Task: estimate the r²SCAN+rVV10 result for orthorhombic Mn2GeSe4 in Cmmm (on the lattice of Mn2SnSe4).
Answer: density of states within about 0.2 eV of the Fermi level 0.196 states/eV per atom and largest spin moment on one atom 4.418 μB

Task: estimate the HSE06 hybrid DFT result for cubic FeGaSn in F-43m (remark: not the ground state; doubtful).
Answer: density of states within about 0.2 eV of the Fermi level 0.736 states/eV per atom and mean Fermi velocity 5.520 10⁵ m/s

Task: estimate the DFT (PBEsol) result for orthorhombic TiGe in Imm2 (on the lattice of SnGe).
Answer: density of states within about 0.2 eV of the Fermi level 0.985 states/eV per atom, spin polarisation near the Fermi level 28.82 % and largest spin moment on one atom 1.167 μB

Task: estimate the WC result for cubic TiFeCoGa in F-43m.
Answer: density of states within about 0.2 eV of the Fermi level 0.198 states/eV per atom and mean Fermi velocity 2.268 10⁵ m/s